Compound; Case; Theory; Remark; net growth per cycle (GPC) of Ir at 200 °C [atoms/nm²]; net growth per cycle (GPC) of Ir at 300 °C [atoms/nm²]
thermal atomic layer deposition of iridium on the Ir(211) surface from Ir(EtCp)(chd) followed by N₂H₄; doses: 10 Pa for 2 s then 100 Pa for 10 s, with 5 s purges, chd: 1,3-cyclohexadiene; a mean-field microkinetic model on optB88-vdW//rev-vdW-DF2 (worse than guessing on published processes); "this model missed its lab check; every site acts as a step edge in the model; the precursor already loosens a ligand as it lands; the model has no sink for the precursor's carbon, so any that stays limits growth; self-limited growth, with solid C favoured; growth that counts as self-limited may still rise with the dose"; 3.1; 6.0